{"formula": "La3Y2Ge3", "sg": "P63/mcm", "xc": "DFT (r2SCAN)", "average Bader charge of La [e]": 1.14, "average Bader charge of Y [e]": 1.45, "average Bader charge of Ge [e]": -2.07}
{"formula": "C13H15Cl2NO3Ru", "sg": "P-1", "xc": "r²SCAN+rVV10", "average Bader charge of N [e]": -1.17, "average Bader charge of H [e]": 0.25, "average Bader charge of Ru [e]": 1.01, "average Bader charge of C [e]": 0.10, "average Bader charge of O [e]": -1.24, "average Bader charge of Cl [e]": -0.64}
{"formula": "RaSr2(PO4)2", "sg": "R-3m", "xc": "DFT (r2SCAN)", "average Bader charge of Ra [e]": 1.68, "average Bader charge of Sr [e]": 1.69, "average Bader charge of P [e]": 3.85, "average Bader charge of O [e]": -1.59}
{"formula": "C6H10GdN3O11P2", "sg": "C2/c", "xc": "r²SCAN+rVV10", "average Bader charge of Gd [e]": 2.34, "average Bader charge of C [e]": 0.52, "average Bader charge of P [e]": 3.68, "average Bader charge of O [e]": -1.21, "average Bader charge of N [e]": -0.57, "average Bader charge of H [e]": 0.22}
{"formula": "NiIr2Cu", "sg": "P4mm", "xc": "DFT (r2SCAN)", "average Bader charge of Ni [e]": 0.13, "average Bader charge of Ir [e]": -0.14, "average Bader charge of Cu [e]": 0.15}
{"formula": "Fe4S5", "sg": "P4/n", "xc": "r²SCAN+rVV10", "average Bader charge of Fe [e]": 1.01, "average Bader charge of S [e]": -0.81}
{"formula": "BaIr4Ga6", "sg": "P-6m2", "xc": "DFT (r2SCAN)", "average Bader charge of Ba [e]": 1.22, "average Bader charge of Ir [e]": -1.15, "average Bader charge of Ga [e]": 0.56}
{"formula": "NpTaO4", "sg": "P2/c", "xc": "r²SCAN+U", "average Bader charge of Np [e]": 2.25, "average Bader charge of Ta [e]": 2.95, "average Bader charge of O [e]": -1.30}
{"formula": "Rb3KCu2Sb2", "sg": "Pm", "xc": "r²SCAN+rVV10", "average Bader charge of Rb [e]": 0.72, "average Bader charge of K [e]": 0.75, "average Bader charge of Cu [e]": -0.26, "average Bader charge of Sb [e]": -1.19}
{"formula": "Sr2NiAgN", "sg": "P4/mmm", "xc": "DFT (r2SCAN)", "average Bader charge of Sr [e]": 1.33, "average Bader charge of Ni [e]": -0.05, "average Bader charge of Ag [e]": -1.11, "average Bader charge of N [e]": -1.50}
{"formula": "Ca3ScPt4", "sg": "P4/mmm", "xc": "DFT (r2SCAN)", "average Bader charge of Ca [e]": 1.36, "average Bader charge of Sc [e]": 1.69, "average Bader charge of Pt [e]": -1.45}
{"formula": "LaSc2Au3", "sg": "P4/mmm", "xc": "DFT (r2SCAN)", "average Bader charge of La [e]": 1.34, "average Bader charge of Sc [e]": 1.66, "average Bader charge of Au [e]": -1.55}
{"formula": "SrY5Se6", "sg": "C2/m", "xc": "r²SCAN+rVV10", "average Bader charge of Sr [e]": 1.36, "average Bader charge of Y [e]": 1.70, "average Bader charge of Se [e]": -1.65}
{"formula": "K2ZrGe2O7", "sg": "C2/c", "xc": "DFT (r2SCAN)", "average Bader charge of K [e]": 0.87, "average Bader charge of Zr [e]": 2.75, "average Bader charge of Ge [e]": 2.46, "average Bader charge of O [e]": -1.34}
{"formula": "Ba2Sn7", "sg": "R-3m", "xc": "DFT (r2SCAN)", "average Bader charge of Ba [e]": 1.24, "average Bader charge of Sn [e]": -0.35}
{"formula": "Y5Ga6", "sg": "Cmmm", "xc": "DFT (r2SCAN)", "average Bader charge of Y [e]": 1.58, "average Bader charge of Ga [e]": -1.32}
{"formula": "BiAlS", "sg": "C2/m", "xc": "r²SCAN+rVV10", "average Bader charge of Bi [e]": -0.42, "average Bader charge of Al [e]": 2.04, "average Bader charge of S [e]": -1.62}
{"formula": "Tl2TiW3O12", "sg": "C2", "xc": "DFT (r2SCAN)", "average Bader charge of Tl [e]": 0.87, "average Bader charge of Ti [e]": 2.40, "average Bader charge of W [e]": 3.13, "average Bader charge of O [e]": -1.13}
{"formula": "C11H9AgClN3S", "sg": "P-1", "xc": "r²SCAN+rVV10", "average Bader charge of Ag [e]": 0.46, "average Bader charge of C [e]": 0.28, "average Bader charge of N [e]": -1.33, "average Bader charge of H [e]": 0.09, "average Bader charge of S [e]": 0.28, "average Bader charge of Cl [e]": -0.66}
{"formula": "β-CrAsO4", "xc": "r²SCAN+U", "average Bader charge of Cr [e]": 1.95, "average Bader charge of As [e]": 2.85, "average Bader charge of O [e]": -1.20}
{"formula": "C16H17N", "sg": "P21", "xc": "r²SCAN+rVV10", "average Bader charge of C [e]": 0.02, "average Bader charge of H [e]": 0.04, "average Bader charge of N [e]": -1.03}
{"formula": "NaCuSbTe3", "sg": "P21/m", "xc": "r²SCAN+rVV10", "average Bader charge of Na [e]": 0.85, "average Bader charge of Cu [e]": 0.18, "average Bader charge of Sb [e]": 0.69, "average Bader charge of Te [e]": -0.57}
{"formula": "AlPO4", "sg": "P63mc", "xc": "DFT (r2SCAN)", "average Bader charge of Al [e]": 2.62, "average Bader charge of P [e]": 3.97, "average Bader charge of O [e]": -1.65}
{"formula": "LaNi2Zn3", "sg": "P6/mmm", "xc": "DFT (r2SCAN)", "average Bader charge of La [e]": 1.38, "average Bader charge of Ni [e]": -0.49, "average Bader charge of Zn [e]": -0.13}